Simulation summary

r2SCAN run on PdZn8Zr3 (R3m) finished: average volume of zirconium atoms by Bader partitioning = 16.0 Å3, average volume of palladium atoms by Bader partitioning = 20.5 Å3, average volume of zinc atoms by Bader partitioning = 15.1 Å3
r2SCAN+rVV10 run on S2SeSr6Te3 (C2/m) finished: C11 = 77.3 GPa, C12 = 22.2 GPa, C13 = 29.4 GPa, C22 = 77.3 GPa, C23 = 29.5 GPa, C33 = 70.4 GPa
r2SCAN run on CuAu4Al (Cmmm) finished: Drude plasma frequency = 7.36 eV, v_F,rms = 10.7 ×10⁵ m/s, bulk resistivity × electron mean free path = 10.2 ×10⁻¹⁶ Ω m², lowest plasma frequency ω_p = 6.99 eV, largest principal plasma frequency = 7.65 eV, ρλ product along the best axis = 9.47 ×10⁻¹⁶ Ω m²
r2SCAN shifted to the HSE06 gap run on bismuth oxide (P2_1/c) finished: refractive index at 589 nm for light polarized at 19° to a = 2.41, n (λ = 589 nm, E at 31° to c) = 2.45, refractive index along the b axis at 589 nm = 2.51 [measured: Bi2O3 (cubic): refractive index = 2.42 (at 589 nm)]
r2SCAN+rVV10 run on Cs2La2PaSe6 (C2/m) finished: average volume per atom = 37.8 Å3/atom
r2SCAN run on In2NiSc (I4/mmm) finished: reflectance (λ = 450 nm) = 55 %, reflectance (λ = 550 nm) = 57 %, reflectance (λ = 633 nm) = 61 %, reflectance (λ = 650 nm) = 61 %
r2SCAN run on NiPt6Rh2 (C2/m) finished: minimum nickel–platinum bond distance d_min = 2.70 angstrom, Pt–Pt nearest-neighbor distance = 2.72 angstrom, minimum rhodium–platinum bond distance d_min = 2.72 angstrom
r2SCAN+rVV10 run on CsP2PuS7 (P2_1/c) finished: electron density-of-states effective mass = 12 m_0, effective density of states for electrons at room temperature = 1e+21 cm^-3, gap to the next-higher conduction band in the same spin channel = 0.00 eV, separation between the spin-up and spin-down conduction band minima = 1.03 eV, hole density-of-states effective mass = 11 m_0, valence band effective density of states N_v at room temperature = 8.7e+20 cm^-3
r2SCAN run on As2MnNa3 (Ibam) finished: Mn 3d partial density of states at the Fermi level per eV per Mn atom = 0.20, As 4s partial density of states at the Fermi level per eV per As atom = 0.010, As 4p partial density of states at the Fermi level per eV per As atom = 0.48
r2SCAN run on BRh3 (Cmcm) finished: real part of the dielectric function at 633 nm = -13, Im(ε) at 633 nm = 27
r2SCAN run on BaPdAuZn (R3m) finished: bare intraband plasma frequency ħω_p = 4.27 eV, lowest of the three principal unscreened plasma energies = 2.35 eV, position of the lowest plasmon resonance = 7.86 eV, −Re(ε)/Im(ε) at a wavelength of 633 nm = 0.77, solar-weighted absorptance of an optically thick sample = 39 %, T_vis of a 10 nm film = 45 %
r2SCAN run on CoSn3V12 (Pmmm) finished: electric field gradient (EFG) V_zz at cobalt nuclei = -1.53 ×10²¹ V/m², EFG asymmetry parameter η at the Co site = 0.56, Co NQCC (absolute value) = 15.5 MHz, position of the highest-frequency peak in the cobalt NQR spectrum = 3.22 MHz
r2SCAN run on Zr4AuAs (P4/mcc) finished: E_form = -0.69 eV per atom
r2SCAN run on Mn4CoRu (Cmmm) finished: Mn 3d partial density of states at the Fermi level per eV per Mn atom = 0.30, Co 3d partial density of states at the Fermi level per eV per Co atom = 0.57, Ru 4d partial density of states at the Fermi level per eV per Ru atom = 0.81
r2SCAN+rVV10 run on C18H24I2 (P-1) finished: electron density-of-states effective mass = 3.9 m_0, effective density of states for electrons at room temperature = 1.9e+20 cm^-3, energy difference between the first and second conduction bands = 0.55 eV, hole effective mass m_h* = 4.5 m_0, hole density-of-states effective mass = 5.9 m_0, valence band effective density of states N_v at room temperature = 3.6e+20 cm^-3
r2SCAN+rVV10 run on BeCsP (P4/nmm) finished: absorptive part of the interband relative permittivity at 3 eV = 2.8, absorptive part of the interband relative permittivity at 5 eV = 6.6
r2SCAN+rVV10 run on KPS4Yb (Pnma) finished: average volume of potassium atoms by Bader partitioning = 21.7 Å3, average volume of ytterbium atoms by Bader partitioning = 16.1 Å3, average volume of phosphorus atoms by Bader partitioning = 9.9 Å3, average volume of sulfur atoms by Bader partitioning = 30.0 Å3
HSE06 run on Ba2V3O8(OH) (P21/m) finished: maximum absolute local magnetic moment on V (atomic-sphere integration) = 1.53 μB
r2SCAN run on Zr2Pt2Cu2InAl (P-4m2) finished: L* value = 72, a* value = 2, CIELAB b* = -1, C* = 3
r2SCAN+rVV10 run on Cl4LiPbRb (P2_1/m) finished: energy above hull (E_hull) = 37 meV/atom, E_coh = 3.41 eV per atom, density = 3.88 g/cc, formation energy per atom including spin-orbit coupling = -1.823 eV per atom
r2SCAN+rVV10 run on C7H7BrO (P2_1) finished: bulk modulus K = 13 GPa
r2SCAN run on CuMo2Rh9 (P4/mmm) finished: absorptive part of the interband relative permittivity at 3 eV = 23, absorptive part of the interband relative permittivity at 5 eV = 6.0
r2SCAN run on Pt3Sb2Sr (C2/m) finished: electronic density of states at the Fermi level N(E_F) = 0.45 per eV per atom
HSE06 run on La2Ti3O9 (C2/m) finished: calculated E_gap = 3.56 eV